First-principles data

With r²SCAN+D3(BJ)-ATM, we obtain for monoclinic Ca₃AsF₃ (space group P2₁/m) an electron effective mass m* of 0.52 m0.
Calculations on monoclinic Ag₂ZnSiO₄ (space group Pc) (+1% uniaxial deformation along [001]) with rVV10 yield a calculated energy gap of 0.51 eV.
Calculations on orthorhombic carborundum (space group Ama2) with AM05 yield a DOS within ~0.4 eV of E_F of 0.165 states/eV per atom.
Calculations on monoclinic hafnium(IV) bromide (space group P2/c) with MACE-MPA-0+D3(BJ) (machine-learned potential) yield a cell volume per atom of 31.9 Å³/atom.